DFT results

- strontium tin oxide SrSnO2 [#11], +1.5% shear strain between [001] and [010]: DFT-PBEsol mean electron mass 0.94 electron masses
- rutile (titania), +3% uniaxial strain along [001]: MACE-MPA-0 (machine-learned potential) energy relative to the unstrained cell 9.716 meV/atom, uniaxial stress, positive in tension 9.597 GPa